Computed values

Compound	Symmetry	System	Method	Remark	Calculated band gap [eV]
ordered Sn0.75Ge0.25O2	Pmmm, #47	+1% biaxial strain in the (010) plane, other dimensions held	DFT-LDA	-	0.3
C5FeO5	C2/c, #15	at 8 GPa	HSE06+D3	-	4.6
Ta2Ga	I4/mmm, #139	on the lattice of Ta2Cd	SOGGA	-	0.0
H2Zn2O3	P-3m1, #164	-	hybrid DFT (HSE06)	-	3.3
AgAu5P	P4/mmm	-	DFT-LDA	-	0.0
LaMnSi2	Cmcm, #63	-	DFT (r2SCAN)	doubtful: the cell isn't fully relaxed	0.0
Pt3Fe3Cu2	Cmmm, #65	-	DFT (r2SCAN)	-	0.0
Fe6In2SnPb3	Imm2, #44	at 9 GPa	HSEsol	not the ground state	0.0
MgZn4Se4Te	Imm2	-1.2% biaxial strain in the (001) plane	BLYP	-	1.3
HfZr2Pd4As4	Pm	+2.25% uniaxial strain along [001], other dimensions held	mBEEF	-	0.0
Fe13Sn3	Pm-3m, #221	-	PBEsol+DMFT	-	0.0
Ti2W2Cu3	P3m1	-	hybrid DFT (HSE06)	-	0.0